DFT results

We ran scalar-relativistic r2SCAN on an isolated neutral Al–P atom pair (spin-polarized (unrestricted), lowest state found) (remark: spin-contaminated, so the true ground state's may differ) and found that its twice the total spin projection (2S_z) at 0.125 Å is 0.00, its twice the total spin projection (2S_z) at 0.3 Å is 2 and its twice the total spin projection (2S_z) at 0.5 Å is 0.00.
When an isolated neutral Sb–Hg atom pair (spin-polarized (unrestricted), lowest state found) is calculated with scalar-relativistic r2SCAN, the twice the total spin projection (2S_z) at 0.9 Å is 1, the twice the total spin projection (2S_z) at 1 Å is 1, the twice the total spin projection (2S_z) at 1.1 Å is 1, the twice the total spin projection (2S_z) at 1.2 Å is 1, the twice the total spin projection (2S_z) at 1.3 Å is 1 and the twice the total spin projection (2S_z) at 1.4 Å is 1.